With ωB97M-V/SMD//B3LYP-D4, we obtain for the aqueous cleavage of the Si-O bond of Si(OH)3-OH by water (helped by NH4⁺) (3 further explicit waters, etchant at 1 mol/L, associative path) (remark: this method missed its lab check) an electronic energy of the reactant complex relative to the isolated reactants of -48.5 kJ mol⁻¹, an electronic energy of the first saddle point (Si–O bond making with H transfer) relative to the separated-reactant asymptote of 13.8 kJ mol⁻¹, an electronic energy of INT (adduct) relative to infinitely separated reactants of 13.5 kJ mol⁻¹, a ΔE(TS2, Si–O cleavage + H transfer) vs. separated reactants of 15.0 kJ mol⁻¹ and an electronic energy of the post-reaction complex with respect to the separated reactants of -47.4 kJ mol⁻¹.
Calculations on gaseous HfF (name: hafnium monofluoride) with binary-encounter-Bethe (BEB) theory on G0W0 levels//ωB97X-D3(BJ) (remark: not checked against measurements) yield an ionization rate constant Kiz for Maxwellian electrons at Te = 2 eV of 1.6e-15 m³/s, an ionization rate constant Kiz for Maxwellian electrons at Te = 3 eV of 6.8e-15 m³/s, an ionization rate constant Kiz for Maxwellian electrons at Te = 5 eV of 2.6e-14 m³/s and an ionization rate constant Kiz for Maxwellian electrons at Te = 10 eV of 8.2e-14 m³/s.